Computed values

1. Kr (P6₃/mmc), -1% [11̄00] uniaxial strain: HSE06+D3 lowest zone-center optical phonon frequency (negative if imaginary) 17.78 cm⁻¹
2. Al₂Ni₃PdTa₂ (P3m1): EAM (force field) lowest zone-center optical phonon frequency (negative if imaginary) 66.64 cm⁻¹
3. MoCr₄Hf₂Ta (Pmmm): MACE-MPA-0 (machine-learned potential) lowest zone-center optical phonon frequency (negative if imaginary) -29.52 cm⁻¹
4. sudovikovite (PtSe₂), (0001) biaxial strain, ε = +1.5%: rev-vdW-DF2 lowest zone-center optical phonon frequency (negative if imaginary) 153.8 cm⁻¹
5. Co2PdAl4 (Imm2): DFT (PBEsol) lowest zone-center optical phonon frequency (negative if imaginary) 71.93 cm⁻¹
6. Al₃Co₄Si (P4/mmm): DFT (PBEsol) lowest zone-center optical phonon frequency (negative if imaginary) 127.3 cm⁻¹
7. Fe₃Mn₈Nb (P3m1): SevenNet-0 (machine-learned potential) lowest zone-center optical phonon frequency (negative if imaginary) 57.82 cm⁻¹
8. NaC₉H₇O₇ (P1̄), -0.5% [001] uniaxial strain: r2SCAN meta-GGA lowest zone-center optical phonon frequency (negative if imaginary) 56.03 cm⁻¹, ε∞ (isotropic average) 2.615, static refractive index n(0) averaged over directions 1.617
9. Cu₃AgPt₂ (P4/mmm): EAM (force field) lowest zone-center optical phonon frequency (negative if imaginary) 60.25 cm⁻¹
10. CuGaSTe (Cc): DFT (PBEsol) lowest zone-center optical phonon frequency (negative if imaginary) 67.49 cm⁻¹
11. Cu₂Ta (I4/mmm): HSE06 hybrid DFT lowest zone-center optical phonon frequency (negative if imaginary) 136.7 cm⁻¹
12. C₄H₇BrINS₂ (Cc), P = 12 GPa: PET-OMAD-S+D3(BJ) (machine-learned potential) lowest zone-center optical phonon frequency (negative if imaginary) 62.50 cm⁻¹
13. SnGa₂ZnO₆ (R3): MACE-MPA-0 (machine-learned potential) lowest zone-center optical phonon frequency (negative if imaginary) 122.3 cm⁻¹
14. CuCo₄ (R3̄m): EAM (force field) lowest zone-center optical phonon frequency (negative if imaginary) 72.48 cm⁻¹
15. C₆H₇IO₃ (P1): rVV10 lowest zone-center optical phonon frequency (negative if imaginary) 69.71 cm⁻¹
16. Al₄Mo (I4/m): PET-MAD-S 1.6 (machine-learned potential) lowest zone-center optical phonon frequency (negative if imaginary) 215.9 cm⁻¹
17. Pt₅V₃ (P4/mmm): DFT (PBEsol) lowest zone-center optical phonon frequency (negative if imaginary) 47.51 cm⁻¹
18. LaGa2Si2 (P-3m1): WC lowest zone-center optical phonon frequency (negative if imaginary) 84.34 cm⁻¹
19. Ga4AlAs5 (I-4), +1% biaxial strain in the (001) plane: r2SCAN meta-GGA lowest zone-center optical phonon frequency (negative if imaginary) 97.15 cm⁻¹
20. Ru₅Ti₃ (Cmmm): MACE-MPA-0 (machine-learned potential) lowest zone-center optical phonon frequency (negative if imaginary) 59.95 cm⁻¹
21. Hf2Zn3Al3 (Pmmm): DFT (PBEsol) lowest zone-center optical phonon frequency (negative if imaginary) 107.3 cm⁻¹
22. PtYCd₂ (Cmcm): PET-OMat-S (machine-learned potential) lowest zone-center optical phonon frequency (negative if imaginary) 57.10 cm⁻¹
23. Mo₂TiSi₃C₆ (P3m1): PET-OMat-S (machine-learned potential) lowest zone-center optical phonon frequency (negative if imaginary) 36.98 cm⁻¹
24. GaGeBi2 (Fm-3m): SevenNet-l3i5 (machine-learned potential) lowest zone-center optical phonon frequency (negative if imaginary) 37.35 cm⁻¹
25. NiPdNa₂H₆ (P3̄m1): DFT (PBEsol) lowest zone-center optical phonon frequency (negative if imaginary) 76.73 cm⁻¹
26. Y₃Ba₇O₂ (Cmmm): DFT (PBEsol) lowest zone-center optical phonon frequency (negative if imaginary) 38.43 cm⁻¹
27. Ni₂CoSi₄ (R3̄m): MACE-MPA-0 (machine-learned potential) lowest zone-center optical phonon frequency (negative if imaginary) 110.9 cm⁻¹
28. Gd4PtHg2Ga (Pmmm), -1.5% uniaxial strain along [010]: r2SCAN meta-GGA lowest zone-center optical phonon frequency (negative if imaginary) 12.37 cm⁻¹
29. Pd₃CoFe₂ (P2/m): PET-OMat-S (machine-learned potential) lowest zone-center optical phonon frequency (negative if imaginary) 72.33 cm⁻¹
30. GaAlP2 (P3m1), -1% biaxial strain in the (0001) plane: DFT (PBEsol) lowest zone-center optical phonon frequency (negative if imaginary) 85.25 cm⁻¹, ε∞ (isotropic average) 9.407, static refractive index n(0) averaged over directions 3.067
31. V2Mn2FeAl (Cmcm): PET-OMat-S (machine-learned potential) lowest zone-center optical phonon frequency (negative if imaginary) 106.0 cm⁻¹
32. β-brass (ZnCu) (Pm3̄m), +1.5% (111) biaxial strain, out-of-plane dimension fixed: DFT-LDA lowest zone-center optical phonon frequency (negative if imaginary) 215.2 cm⁻¹